Computed values

1. clean a-HfO₂ surface, bis(cyclopentadienyl)ruthenium adsorbed, A = 1.19 nm² per cell: transition-state theory on HSE06-D3(BJ)//r2SCAN+rVV10 (remark: not checked against measurements; one patch of a glass that a learned potential made) Arrhenius E_des for intact molecular desorption at 250 °C 1.18 eV, log10(k_des/s⁻¹) for molecular desorption at 150 °C 2.6, log10(k_des/s⁻¹) for molecular desorption at 250 °C 5.3, log10(k_des/s⁻¹) for molecular desorption at 350 °C 7.1, log10(k_des/s⁻¹) for molecular desorption at 450 °C 8.4
2. Si(100)(2×1) saturated with one OH/H pair per dimer (all OH on one side of the row), tetrakis(dimethylamido)hafnium adsorbed on a full inhibitor layer of (dimethylamino)trimethylsilane (bound by SiMe3(NMe2) + H* → SiC3H9* + C2H7N; 3.4 per nm²), A = 1.18 nm² per cell: rev-vdW-DF2//r2SCAN+rVV10 (remark: not checked against measurements) energy of molecular adsorption, with negative values meaning bound -0.52 eV
3. amorphous Si₂N₂O (1.7 NH₂/nm², 3.4 OH/nm², 3.4 NH/nm²), reaction Mo(PhEt)2 → Mo(PhEt)* + PhEt (Mo(PhEt)2 = bis(ethylbenzene)molybdenum), A = 1.18 nm² per cell: r2SCAN+rVV10 (remark: a structure isn't fully relaxed; its edge-sharing tetrahedra may be unusually reactive; one patch of a glass that a learned potential made; the slab has a lower form) product-state length of the newly formed Mo–N bond 2.35 Å
4. clean Ru(0001), reaction imidazole → C3H3N2* + H* (by C-H scission), A = 1.01 nm² per cell: r2SCAN+rVV10 Bader partial charge on the reacting C atom in the transition-state structure 0.14 e, Bader partial charge on the reacting H atom in the transition-state structure -0.02 e
5. amorphous Si3N4 with 4.3 NH2 and 4.3 NH per nm², carrying the product of N-H* + CoCp2 → N-Co(C5H5)* + CpH, H2 adsorbed, 1.16 nm² cell, gas at 10 Pa: transition-state theory on optB88-vdW//r2SCAN+rVV10 (remark: not checked against measurements; a bond of the adsorbed molecule is much longer than in the gas; includes a rearrangement of the surface; one patch of a glass that a learned potential made; the precursor's own reaction is doubtful; the reference surface relaxed to a lower form; the slab has a lower form) log10 θ_mol,eq (fractional, non-reactive) at 250 °C -8.9
6. Si0.5Ge0.5(100), with OH on each dimer's Si and H on its Ge, on alternate sides of the row versus amorphous SiO2 with 4.1 OH per nm², initial uptake of tricarbonyl(trimethylenemethane)ruthenium with no inhibitor, precursor partial pressure 10 Pa: transition-state theory on rev-vdW-DF2//r2SCAN+rVV10 (no better than guessing on published processes) (remark: this method missed its lab check on sticking probabilities; first steps on ideal surfaces, not a film's selectivity; one patch of a glass that a learned potential made; the limits are for a further step that takes 1 s or no time; the reference surface relaxed to a lower form; the slab has a lower form; this approach missed its lab check on selectivity; uptake on hydroxylated SiGe is rough) lower limit of log10 of the uptake rate on hydroxylated SiGe over that on SiO2 (150 °C) -4.5, lower limit of log10 of the uptake rate on hydroxylated SiGe over that on SiO2 (250 °C) -6.3, lower limit of log10 of the uptake rate on hydroxylated SiGe over that on SiO2 (350 °C) -6.4, upper limit of log10 of the uptake rate on hydroxylated SiGe over that on SiO2 (150 °C) -2.8, upper limit of log10 of the uptake rate on hydroxylated SiGe over that on SiO2 (250 °C) -0.1, upper limit of log10 of the uptake rate on hydroxylated SiGe over that on SiO2 (350 °C) 2.0
7. amorphous MoO₃ slab with a surface OH density of 4.1 per nm², modeling the native oxide on molybdenum, H2O adsorbed on a full inhibitor layer of acetic acid (bound by AcOH + OH* → C2H3O2* + H2O; 4.1 per nm²), A = 1.46 nm² per cell: HSE06-D3(BJ)//r2SCAN+rVV10 (remark: r2SCAN+rVV10 missed its lab check on layers' densities and losses; one patch of a glass that a learned potential made) energy of molecular adsorption, with negative values meaning bound -0.39 eV
8. pristine (100) surface of TiN, reaction [C11H19O2]* + Ru(EtCp)2 → EtCp* + [C11H19O2]Ru(EtCp)* (Ru(EtCp)2 = bis(ethylcyclopentadienyl)ruthenium) at a full inhibitor layer of 2,2,6,6-tetramethyl-3,5-heptanedione (enol) (bound by Hthd → C11H19O2* + ½ H2; 1.7 per nm²), less one molecule per cell,, 1.78 nm² surface unit cell, gas-phase pressure of 10 Pa: transition-state theory on rev-vdW-DF2//r2SCAN+rVV10 (remark: not checked against measurements; from a constrained structure, not a true saddle; its electronic state is in doubt; with estimated vibrations) log10 of the surface reaction rate constant relative to the adsorbed state, k in s⁻¹, T = 250 °C -39.8
9. clean Cu(111), reaction [C4H9S]* + AlH3(NMe3) → [C4H9S]AlH3* + NMe3 (AlH3(NMe3) = trihydrido(trimethylamine)aluminium) at a full inhibitor layer of butanethiol (bound by BuSH → C4H9S* + ½ H2; 6.1 per nm²), A = 1.48 nm² per cell: rev-vdW-DF2//r2SCAN+rVV10 (remark: not checked against measurements) energy of the adsorbed products relative to the separated reactants 1.52 eV, ΔE, separated reactants → separated products 1.77 eV
10. clean W(110), reaction [C7H5O2]* + MoCl5 → Cl* + [C7H5O2]MoCl4* at a full inhibitor layer of benzoic acid (bound by PhCOOH → C7H5O2* + ½ H2; 2.0 per nm²), A = 1.48 nm² per cell: optB88-vdW//r2SCAN+rVV10 (remark: not checked against measurements; from a constrained structure, not a true saddle) transition-state energy referenced to the reactants at infinite separation -1.11 eV, activation barrier relative to the adsorbed state 0.52 eV
11. amorphous Ta₂O₅ with 4.7 OH per 100 Å² of surface, reaction O-H* + MoCl5 → O-MoCl4* + HCl at a full inhibitor layer of trimethoxy(propyl)silane (bound by Si(nPr)(OMe)3 + H* → SiC5H13O2* + CH4O; 1.6 per nm²), 1.27 nm² surface unit cell, gas-phase pressure of 10 Pa: transition-state theory on optB88-vdW//r2SCAN+rVV10 (remark: not checked against measurements; one patch of a glass that a learned potential made; the slab has a lower form; with estimated vibrations) common logarithm of the net per-site reaction rate in s⁻¹ at 250 °C, competition from other reactions ignored -0.1, common logarithm of the net per-site reaction rate in s⁻¹ at 400 °C, competition from other reactions ignored -0.2, common logarithm of the net per-site reaction rate in s⁻¹ at 550 °C, competition from other reactions ignored -0.2
12. amorphous SiO₂ with 4.1 OH per 100 Å² of surface, reaction O-H* + ZrCp(NMe2)3 → O-Zr(C5H5)(NMe2)2* + HNMe2 (ZrCp(NMe2)3 = (cyclopentadienyl)tris(dimethylamido)zirconium) at a full inhibitor layer of (dimethylamino)trimethylsilane (bound by SiMe3(NMe2) + H* → SiC3H9* + C2H7N; 2.8 per nm²), less one molecule per cell,, 1.45 nm² surface unit cell, gas-phase pressure of 10 Pa: transition-state theory on r2SCAN+rVV10 (remark: not checked against measurements; an unconfirmed saddle; one patch of a glass that a learned potential made; the slab has a lower form; with estimated vibrations) activation energy for reaction out of the adsorbed state from the Arrhenius equation at 250 °C 0.06 eV, log10 of the prefactor of the reaction from the adsorbed state in s⁻¹ at 250 °C 11.7, log10 of the surface reaction rate constant relative to the adsorbed state, k in s⁻¹, T = 250 °C 11.2, base-10 logarithm of the reverse rate coefficient in s⁻¹ at 250 °C 10.1, log10 of the reaction probability per surface collision at 250 °C -1.8